First-principles data

LAK + Boltzmann transport with a constant mean free path gives NbPRh in Pnma (crystal structure from r2SCAN, cell edges b, a, c in order of increasing length) (remark: the same calculation in r2SCAN missed its lab check; a component's sign depends on the scattering that is assumed) a 295 K ordinary Hall coeff. (low field, B along a, − for electrons, + for holes) of 0.352 ×10⁻¹⁰ m³/C, a weak-field ordinary Hall coefficient at 295 K with the magnetic field along the b axis of -5.61 ×10⁻¹⁰ m³/C, an ordinary Hall resistivity per unit field ρ_H/B at 295 K for weak B along c (negative for electron-like conduction) of -3.17 ×10⁻¹⁰ m³/C and a directionally averaged low-field Hall coefficient R_0 at T = 295 K of -2.81 ×10⁻¹⁰ m³/C.
r2SCAN + Boltzmann transport with a constant relaxation time predicts that Ga2NiSc in Cmcm (structure optimized with r2SCAN, axes chosen so that b > c > a) (remark: this method missed its lab check on Hall coefficients for a constant mean free path) has a 295 K ordinary Hall coeff. (low field, B along a, − for electrons, + for holes) of 0.510 ×10⁻¹⁰ m³/C, a weak-field ordinary Hall coefficient at 295 K with the magnetic field along the b axis of 4.94 ×10⁻¹⁰ m³/C, an ordinary Hall resistivity per unit field ρ_H/B at 295 K for weak B along c (negative for electron-like conduction) of 3.47 ×10⁻¹⁰ m³/C and a directionally averaged low-field Hall coefficient R_0 at T = 295 K of 2.97 ×10⁻¹⁰ m³/C.
LAK + Boltzmann transport with a constant mean free path predicts that MgIr2 in P63/mmc (r2SCAN structure) (remark: the same calculation in r2SCAN missed its lab check) has a 295 K ordinary Hall coeff. (low field, B along a, − for electrons, + for holes) of 2.61 ×10⁻¹⁰ m³/C, an ordinary Hall resistivity per unit field ρ_H/B at 295 K for weak B along c (negative for electron-like conduction) of 2.00 ×10⁻¹⁰ m³/C and a directionally averaged low-field Hall coefficient R_0 at T = 295 K of 2.41 ×10⁻¹⁰ m³/C.
r2SCAN + Boltzmann transport with a constant relaxation time predicts that CuLaSn in P6_3/mmc (cell and coordinates from the r²SCAN meta-GGA) (remark: this method missed its lab check on Hall coefficients for a constant mean free path; the mean Hall coefficient's sign depends on the scattering that is assumed; so anisotropic that a polycrystal's value can lie far from the mean) has a 295 K ordinary Hall coeff. (low field, B along a, − for electrons, + for holes) of 34.0 ×10⁻¹⁰ m³/C, an ordinary Hall resistivity per unit field ρ_H/B at 295 K for weak B along c (negative for electron-like conduction) of 31.9 ×10⁻¹⁰ m³/C and a directionally averaged low-field Hall coefficient R_0 at T = 295 K of 33.3 ×10⁻¹⁰ m³/C.
HSE06 + Boltzmann transport with a constant mean free path predicts that CsCl-type LiTl (cell and coordinates from the r²SCAN meta-GGA) (remark: the same calculation in r2SCAN missed its lab check) has an initial slope dρ_H/dB of the ordinary Hall resistivity at 295 K (negative if electron-like) of -0.106 ×10⁻¹⁰ m³/C.
r2SCAN + Boltzmann transport with a constant relaxation time predicts that Cu3S4Sb in Pmn2_1 (structure relaxed with r2SCAN, axes chosen so that a > b > c) (remark: this method missed its lab check on Hall coefficients for a constant mean free path; its Fermi surface is small, so slight doping could change this greatly; it has a gap, or nearly one, in some functional, so may be no metal) has a 295 K ordinary Hall coeff. (low field, B along a, − for electrons, + for holes) of -3800 ×10⁻¹⁰ m³/C, a weak-field ordinary Hall coefficient at 295 K with the magnetic field along the b axis of -3340 ×10⁻¹⁰ m³/C, an ordinary Hall resistivity per unit field ρ_H/B at 295 K for weak B along c (negative for electron-like conduction) of -3880 ×10⁻¹⁰ m³/C and a directionally averaged low-field Hall coefficient R_0 at T = 295 K of -3670 ×10⁻¹⁰ m³/C.
LAK + Boltzmann transport with a constant relaxation time predicts that LiPd2Sn in Fm-3m (cell and coordinates from the r²SCAN meta-GGA) (remark: the same calculation in r2SCAN missed its lab check on Hall coefficients for a constant mean free path; the lattice has imaginary phonons at 295 K in one or more functionals) has an initial slope dρ_H/dB of the ordinary Hall resistivity at 295 K (negative if electron-like) of 0.261 ×10⁻¹⁰ m³/C.
HSE06 + Boltzmann transport with a constant mean free path predicts that CuLaPb in P6_3/mmc (cell and coordinates from the r²SCAN meta-GGA) (remark: the same calculation in r2SCAN missed its lab check; the mean Hall coefficient's sign depends on the scattering that is assumed; so anisotropic that a polycrystal's value can lie far from the mean) has a 295 K ordinary Hall coeff. (low field, B along a, − for electrons, + for holes) of -6.29 ×10⁻¹⁰ m³/C, an ordinary Hall resistivity per unit field ρ_H/B at 295 K for weak B along c (negative for electron-like conduction) of -1.08 ×10⁻¹⁰ m³/C and a directionally averaged low-field Hall coefficient R_0 at T = 295 K of -4.55 ×10⁻¹⁰ m³/C.
LAK + Boltzmann transport with a constant relaxation time predicts that Nb2InC MAX phase in P63/mmc (r2SCAN structure) (remark: the same calculation in r2SCAN missed its lab check on Hall coefficients for a constant mean free path) has a 295 K ordinary Hall coeff. (low field, B along a, − for electrons, + for holes) of -3.96 ×10⁻¹⁰ m³/C, an ordinary Hall resistivity per unit field ρ_H/B at 295 K for weak B along c (negative for electron-like conduction) of 0.123 ×10⁻¹⁰ m³/C and a directionally averaged low-field Hall coefficient R_0 at T = 295 K of -2.60 ×10⁻¹⁰ m³/C.
r2SCAN+SOC + Boltzmann transport with a constant relaxation time gives As2KRh2 in I4/mmm (cell and coordinates from the r²SCAN meta-GGA) (remark: the same calculation in r2SCAN missed its lab check on Hall coefficients for a constant mean free path; so anisotropic that a polycrystal's value can lie far from the mean) a 295 K ordinary Hall coeff. (low field, B along a, − for electrons, + for holes) of -0.416 ×10⁻¹⁰ m³/C, an ordinary Hall resistivity per unit field ρ_H/B at 295 K for weak B along c (negative for electron-like conduction) of -5.71 ×10⁻¹⁰ m³/C and a directionally averaged low-field Hall coefficient R_0 at T = 295 K of -2.18 ×10⁻¹⁰ m³/C.
r2SCAN+SOC + Boltzmann transport with a constant mean free path gives NbRh in P2/m (crystal structure from r2SCAN, cell edges b, a, c in order of increasing length) (remark: the same calculation in r2SCAN missed its lab check; the lattice has imaginary phonons at 295 K in one or more functionals) a directionally averaged low-field Hall coefficient R_0 at T = 295 K of 0.605 ×10⁻¹⁰ m³/C.
r2SCAN+SOC + Boltzmann transport with a constant mean free path gives Zr9Pt11 in I4/m (r2SCAN structure) (remark: the same calculation in r2SCAN missed its lab check; the mean Hall coefficient's sign depends on the scattering that is assumed) a 295 K ordinary Hall coeff. (low field, B along a, − for electrons, + for holes) of -1.03 ×10⁻¹⁰ m³/C, an ordinary Hall resistivity per unit field ρ_H/B at 295 K for weak B along c (negative for electron-like conduction) of -1.95 ×10⁻¹⁰ m³/C and a directionally averaged low-field Hall coefficient R_0 at T = 295 K of -1.34 ×10⁻¹⁰ m³/C.
PBEsol + Boltzmann transport with a constant relaxation time gives Al3B2Ru4 in P4/mmm (cell and coordinates from the r²SCAN meta-GGA) (remark: the same calculation in r2SCAN missed its lab check on Hall coefficients for a constant mean free path; the mean Hall coefficient's sign depends on the scattering that is assumed; so anisotropic that a polycrystal's value can lie far from the mean) a 295 K ordinary Hall coeff. (low field, B along a, − for electrons, + for holes) of 2.51 ×10⁻¹⁰ m³/C, an ordinary Hall resistivity per unit field ρ_H/B at 295 K for weak B along c (negative for electron-like conduction) of 0.907 ×10⁻¹⁰ m³/C and a directionally averaged low-field Hall coefficient R_0 at T = 295 K of 1.98 ×10⁻¹⁰ m³/C.
LAK + Boltzmann transport with a constant relaxation time gives LaTe3 in Cmcm (structure optimized with r2SCAN, axes chosen so that b > c > a) (remark: the same calculation in r2SCAN missed its lab check on Hall coefficients for a constant mean free path; without dispersion, so weakly bound layers or chains may lie too far apart; may not be converged; so anisotropic that a polycrystal's value can lie far from the mean; numerically unsure, as it hardly conducts in one direction) a 295 K ordinary Hall coeff. (low field, B along a, − for electrons, + for holes) of -19.3 ×10⁻¹⁰ m³/C, a weak-field ordinary Hall coefficient at 295 K with the magnetic field along the b axis of 0.640 ×10⁻¹⁰ m³/C, an ordinary Hall resistivity per unit field ρ_H/B at 295 K for weak B along c (negative for electron-like conduction) of -18.4 ×10⁻¹⁰ m³/C and a directionally averaged low-field Hall coefficient R_0 at T = 295 K of -12.4 ×10⁻¹⁰ m³/C.
PBEsol + Boltzmann transport with a constant relaxation time gives As2Ru2Sr in I4/mmm (cell and coordinates from the r²SCAN meta-GGA) (remark: the same calculation in r2SCAN missed its lab check on Hall coefficients for a constant mean free path; the mean Hall coefficient's sign depends on the scattering that is assumed) a 295 K ordinary Hall coeff. (low field, B along a, − for electrons, + for holes) of 4.59 ×10⁻¹⁰ m³/C, an ordinary Hall resistivity per unit field ρ_H/B at 295 K for weak B along c (negative for electron-like conduction) of -10.3 ×10⁻¹⁰ m³/C and a directionally averaged low-field Hall coefficient R_0 at T = 295 K of -0.375 ×10⁻¹⁰ m³/C.
r2SCAN + Boltzmann transport with a constant mean free path gives InLu2Ni2 in P4/mbm (cell and coordinates from the r²SCAN meta-GGA) (remark: this method missed its lab check; the bands' parts of the mean Hall coefficient nearly cancel, so unequal scattering could change even its sign) a 295 K ordinary Hall coeff. (low field, B along a, − for electrons, + for holes) of -0.678 ×10⁻¹⁰ m³/C, an ordinary Hall resistivity per unit field ρ_H/B at 295 K for weak B along c (negative for electron-like conduction) of -0.626 ×10⁻¹⁰ m³/C and a directionally averaged low-field Hall coefficient R_0 at T = 295 K of -0.660 ×10⁻¹⁰ m³/C.
r2SCAN+SOC + Boltzmann transport with a constant mean free path gives B2IrMo2 in Pnnm (after r2SCAN structural relaxation, unit cell with c < a < b) (remark: the same calculation in r2SCAN missed its lab check; the mean Hall coefficient's sign depends on the scattering that is assumed) a 295 K ordinary Hall coeff. (low field, B along a, − for electrons, + for holes) of -2.77 ×10⁻¹⁰ m³/C, a weak-field ordinary Hall coefficient at 295 K with the magnetic field along the b axis of -6.01 ×10⁻¹⁰ m³/C, an ordinary Hall resistivity per unit field ρ_H/B at 295 K for weak B along c (negative for electron-like conduction) of 3.56 ×10⁻¹⁰ m³/C and a directionally averaged low-field Hall coefficient R_0 at T = 295 K of -1.74 ×10⁻¹⁰ m³/C.
PBEsol + Boltzmann transport with a constant mean free path predicts that Hf3As2 in Pnma (r2SCAN structure, axes b < c < a) (remark: the same calculation in r2SCAN missed its lab check) has a 295 K ordinary Hall coeff. (low field, B along a, − for electrons, + for holes) of -5.02 ×10⁻¹⁰ m³/C, a weak-field ordinary Hall coefficient at 295 K with the magnetic field along the b axis of -17.6 ×10⁻¹⁰ m³/C, an ordinary Hall resistivity per unit field ρ_H/B at 295 K for weak B along c (negative for electron-like conduction) of 0.574 ×10⁻¹⁰ m³/C and a directionally averaged low-field Hall coefficient R_0 at T = 295 K of -7.34 ×10⁻¹⁰ m³/C.
LAK + Boltzmann transport with a constant relaxation time predicts that hexagonal Laves phase Cr2Ta (cell and coordinates from the r²SCAN meta-GGA) (remark: the same calculation in r2SCAN missed its lab check on Hall coefficients for a constant mean free path; the mean Hall coefficient's sign depends on the scattering that is assumed) has a 295 K ordinary Hall coeff. (low field, B along a, − for electrons, + for holes) of 0.071 ×10⁻¹⁰ m³/C, an ordinary Hall resistivity per unit field ρ_H/B at 295 K for weak B along c (negative for electron-like conduction) of 4.59 ×10⁻¹⁰ m³/C and a directionally averaged low-field Hall coefficient R_0 at T = 295 K of 1.58 ×10⁻¹⁰ m³/C.
LAK + Boltzmann transport with a constant relaxation time predicts that Heusler AlNi2V (cell and coordinates from the r²SCAN meta-GGA) (remark: the same calculation in r2SCAN missed its lab check on Hall coefficients for a constant mean free path; the lattice has imaginary phonons at 295 K in one or more functionals) has an initial slope dρ_H/dB of the ordinary Hall resistivity at 295 K (negative if electron-like) of 1.23 ×10⁻¹⁰ m³/C.
HSE06 + Boltzmann transport with a constant relaxation time gives CaIn2Pt in Cmcm (structure optimized with r2SCAN, axes chosen so that b > c > a) (remark: the same calculation in r2SCAN missed its lab check on Hall coefficients for a constant mean free path) a 295 K ordinary Hall coeff. (low field, B along a, − for electrons, + for holes) of 0.336 ×10⁻¹⁰ m³/C, a weak-field ordinary Hall coefficient at 295 K with the magnetic field along the b axis of 2.20 ×10⁻¹⁰ m³/C, an ordinary Hall resistivity per unit field ρ_H/B at 295 K for weak B along c (negative for electron-like conduction) of 0.170 ×10⁻¹⁰ m³/C and a directionally averaged low-field Hall coefficient R_0 at T = 295 K of 0.901 ×10⁻¹⁰ m³/C.
HSE06 + Boltzmann transport with a constant mean free path gives Al4OSi6Sr10 in Immm (r²SCAN geometry, a < b < c setting) (remark: the same calculation in r2SCAN missed its lab check; the mean Hall coefficient's sign depends on the scattering that is assumed; so anisotropic that a polycrystal's value can lie far from the mean; numerically unsure, as it hardly conducts in one direction) a 295 K ordinary Hall coeff. (low field, B along a, − for electrons, + for holes) of -135 ×10⁻¹⁰ m³/C, a weak-field ordinary Hall coefficient at 295 K with the magnetic field along the b axis of 0.143 ×10⁻¹⁰ m³/C, an ordinary Hall resistivity per unit field ρ_H/B at 295 K for weak B along c (negative for electron-like conduction) of -0.263 ×10⁻¹⁰ m³/C and a directionally averaged low-field Hall coefficient R_0 at T = 295 K of -44.9 ×10⁻¹⁰ m³/C.
PBEsol + Boltzmann transport with a constant mean free path gives B2 IrAl in Pm-3m (r2SCAN structure) (remark: the same calculation in r2SCAN missed its lab check; the mean Hall coefficient's sign depends on the scattering that is assumed) an initial slope dρ_H/dB of the ordinary Hall resistivity at 295 K (negative if electron-like) of -3.25 ×10⁻¹⁰ m³/C.
HSE06 + Boltzmann transport with a constant relaxation time gives 1T-CNb2S2 (cell and coordinates from the r²SCAN meta-GGA) (remark: the same calculation in r2SCAN missed its lab check on Hall coefficients for a constant mean free path; without dispersion, so weakly bound layers or chains may lie too far apart; so anisotropic that a polycrystal's value can lie far from the mean; numerically unsure, as it hardly conducts in one direction) a 295 K ordinary Hall coeff. (low field, B along a, − for electrons, + for holes) of -0.456 ×10⁻¹⁰ m³/C, an ordinary Hall resistivity per unit field ρ_H/B at 295 K for weak B along c (negative for electron-like conduction) of -2.33 ×10⁻¹⁰ m³/C and a directionally averaged low-field Hall coefficient R_0 at T = 295 K of -1.08 ×10⁻¹⁰ m³/C.